DFT results

[HSE06] Ba2CsNbO9Th2 (P-3m1, no. 164): net magnetic moment = 0.00 μB/atom
[r2SCAN] AuHgNaO2 (Cc, no. 9): net magnetic moment = 0.00 μB/atom
[r2SCAN] Cs6Fe2O5 (C2/m, no. 12): net magnetic moment = 0.00 μB/atom
[r2SCAN] AuLa3Sb2Te3 (Pmmn, no. 59): net magnetic moment = 0.00 μB/atom
[r²SCAN+U] Ba2BiNiO6 (R-3m, no. 166): net magnetic moment = 0.00 μB/atom
[r2SCAN] YMgAg (P-62m): net magnetic moment = 0.00 μB/atom
[r2SCAN] Mg5PrPt3 (Amm2, no. 38) (remark: 4f moments left out): net magnetic moment = 0.00 μB/atom
[r²SCAN+U] MnPd2F6 (P42/mnm): net magnetic moment = 0.00 μB/atom
[r²SCAN+rVV10] BiHgIO2 (Pnma, no. 62): net magnetic moment = 0.00 μB/atom
[r2SCAN] BeIn2S4 (Fd-3m, no. 227): net magnetic moment = 0.00 μB/atom
[PBEsol] CaCu2 (Imma, no. 74): net magnetic moment = 0.00 μB/atom
[r²SCAN+rVV10] BaCl6Tc (I-4, no. 82): net magnetic moment = 0.00 μB/atom
[PBE] heazlewoodite-type Ni3Se2: net magnetic moment = 0.00 μB/atom
[r2SCAN] AsCuKO4 (I-4, no. 82): net magnetic moment = 0.14 μB/atom
[r2SCAN] CaNi3P6 (P2/m, no. 10): net magnetic moment = 0.00 μB/atom
[r²SCAN+U+rVV10] MnSbF8 (P21) (remark: the magnetic order is undecided): net magnetic moment = 0.40 μB/atom